| compound | space group | theory | lowest zone-centre optic mode frequency (negative when imaginary) [cm^-1] |
|---|---|---|---|
| rhombohedral Hg4ZnS3Se2 | R3m | Stillinger-Weber (force field) | 30.41 |